Calculated properties

Task: estimate the vdW-DF-cx result for Br$_2$I$_2$OW (C2/m, #12).
Answer: bulk modulus B$_0$ 28 GPa

Task: estimate the PBEsol result for GaI$_5$Rb$_4$ (I4, #79).
Answer: bulk modulus B$_0$ 11 GPa

Task: estimate the PBEsol result for In2Ga2S2TeSe (Pm).
Answer: bulk modulus B$_0$ 29 GPa

Task: estimate the PBEsol result for AsAuLaNa (F-43m, #216).
Answer: bulk modulus B$_0$ 61 GPa

Q: What does PBEsol give for MgZnHg2SeTe3 (Pmm2)?
A: The bulk modulus B$_0$ is 44 GPa.

Q: What does PBEsol give for Mn$_3$Ti$_2$Y (P4/mmm, #123)?
A: The bulk modulus B$_0$ is 120 GPa.

Task: estimate the PET-OMat-S (machine-learned potential) result for NaAlSe2 (R-3m).
Answer: bulk modulus B$_0$ 46 GPa

Q: What does MACE-MPA-0 (machine-learned potential) give for CuGaLaPt (R3m, #160)?
A: The bulk modulus B$_0$ is 67 GPa.

Q: What does PBEsol give for AlCu$_5$ (Cmmm, #65)?
A: The bulk modulus B$_0$ is 157 GPa.

Task: estimate the PET-OMAD-S (machine-learned potential) result for Ge$_3$O$_8$Ti (Pmmm, #47).
Answer: bulk modulus B$_0$ 222 GPa

Task: estimate the rVV10 result for Nb3WS8 (C2/m).
Answer: bulk modulus B$_0$ 49 GPa

Q: What does MACE-MPA-0 (machine-learned potential) give for calcium gallate (CaGa$_2$O$_4$) (Cmcm, #63)?
A: The bulk modulus B$_0$ is 159 GPa.